Calculated properties

ordered Sn<sub>0.5</sub>Ge<sub>0.5</sub>Sb<sub>2</sub>Te<sub>4</sub> [Cm, monoclinic] | PET-MAD-S 1.6+D3(BJ) (machine-learned potential) | Hill-averaged shear modulus G<sub>H</sub>: 17.19 GPa | VRH Young's modulus: 43.63 GPa | Poisson's ratio (Voigt–Reuss–Hill average): 0.269
ordered Ta<sub>0.5</sub>Nb<sub>0.5</sub>N [P-6, hexagonal] | MACE-MPA-0 (machine-learned potential) | Hill-averaged shear modulus G<sub>H</sub>: 96.15 GPa | VRH Young's modulus: 263.6 GPa | elastic stiffness constant C<sub>11</sub>: 450.1 GPa | elastic stiffness constant C<sub>12</sub>: 296.7 GPa | elastic stiffness constant C<sub>13</sub>: 251.3 GPa | elastic stiffness constant C<sub>33</sub>: 561.1 GPa
O<sub>4</sub>TiV [Pmc2<sub>1</sub>, orthorhombic] | PET-OMat-S (machine-learned potential) | Hill-averaged shear modulus G<sub>H</sub>: 25.64 GPa | VRH Young's modulus: 67.94 GPa | Poisson's ratio (Voigt–Reuss–Hill average): 0.325 | aggregate compressional wave velocity V<sub>P</sub>: 6.069 km/s | transverse wave speed c<sub>T</sub> in a polycrystalline solid: 3.092 km/s | Θ<sub>D</sub> (elastic): 402.8 K
Mo<sub>2</sub>N<sub>3</sub>Ta [R32, rhombohedral] | MACE-MPA-0 (machine-learned potential) | Hill-averaged shear modulus G<sub>H</sub>: 165.7 GPa | VRH Young's modulus: 437.1 GPa | frequency of the highest optical mode at Γ in the computed cell: 541.7 cm⁻¹ | energy relative to the composition-weighted average of MoN and TaN in their P-6m2 forms: 34.02 meV atom⁻¹ | Poisson's ratio (Voigt–Reuss–Hill average): 0.319 | aggregate compressional wave velocity V<sub>P</sub>: 7.467 km/s
Cs<sub>4</sub>SSnTe<sub>3</sub> [R3m, rhombohedral] | PET-OMAD-S (machine-learned potential) | Hill-averaged shear modulus G<sub>H</sub>: 5.21 GPa | VRH Young's modulus: 13.43 GPa | frequency of the highest optical mode at Γ in the computed cell: 333.7 cm⁻¹ | energy relative to the composition-weighted average of Cs<sub>4</sub>SnS<sub>4</sub> and Cs<sub>4</sub>SnTe<sub>4</sub> in their P-43m forms: 11.39 meV atom⁻¹ | Poisson's ratio (Voigt–Reuss–Hill average): 0.288 | aggregate compressional wave velocity V<sub>P</sub>: 2.015 km/s
CdNiSe<sub>2</sub> [R3m, rhombohedral] | PET-OMat-S (machine-learned potential) | Hill-averaged shear modulus G<sub>H</sub>: 8.28 GPa | VRH Young's modulus: 23.66 GPa | elastic stiffness constant C<sub>11</sub>: 73.06 GPa | elastic stiffness constant C<sub>12</sub>: 48.27 GPa | elastic stiffness constant C<sub>13</sub>: 43.96 GPa | elastic stiffness constant C<sub>33</sub>: 81.49 GPa
Zn5S2SeTe2 [Imm2] | PET-OMat-S+D3(BJ) (machine-learned potential) | Hill-averaged shear modulus G<sub>H</sub>: 26.43 GPa | VRH Young's modulus: 69.18 GPa
Al<sub>2</sub>InN<sub>7</sub>Sc<sub>4</sub> [R3m, rhombohedral] | PET-OMAD-S (machine-learned potential) | Hill-averaged shear modulus G<sub>H</sub>: 130.4 GPa | VRH Young's modulus: 324.8 GPa | elastic stiffness constant C<sub>11</sub>: 409.8 GPa | elastic stiffness constant C<sub>12</sub>: 124.5 GPa | elastic stiffness constant C<sub>13</sub>: 101.5 GPa | elastic stiffness constant C<sub>33</sub>: 436.6 GPa